DFT results

We ran r2SCAN on Ba5SrS4O2 in C2/m and found that its hole effective mass mh* harmonically averaged over directions is 0.702 m_e.
We ran r2SCAN+rVV10 on neutral Al on the Ti site (Al_Ti) (next to 3 Al, 3 Cu and 6 Ti) in Ti2CuAl3 in P3m1, no. 156 (24-atom cell) and found that its density of states within about 0.4 eV of the Fermi energy is 0.655 states/eV per atom.
We ran HISS on AcCuTeO6 in P312 and found that its maximum local spin moment is 1.146 μ_B.
When the (001) surface of CoPt2 in I41/amd (17.2 Å film) is calculated with HSE06, the calculated energy band gap is 0.00 eV.